Calculations on a surface Ge atom (bonded to 3 Ge, and to Cl of the adsorbate; 1.7 Å below the adsorbate-free surface's top heavy atom) beside reacted BCl3 (split into BCl2HO (with OH from the slab, with no bond to the surface) and Cl (on Ge)) on Ge(100)-(2×1), with one OH and one H on each dimer, and every OH on the same side of the row (coverage 0.78 per nm²) with PBEsol ΔSCF on r2SCAN+rVV10 geometries (remark: its lab check passed, but had no case like this; a 3p hole stands in for the 3d one; other products may be lower) yield a Ge 3d5/2 core-level binding energy (CLBE, from the surface's pre-adsorption vacuum level, aligned to one measured peak) of 34.41 eV and a germanium 3d5/2 core-electron binding energy shift (ΔCEBE) from the same level in the substrate of 0.54 eV.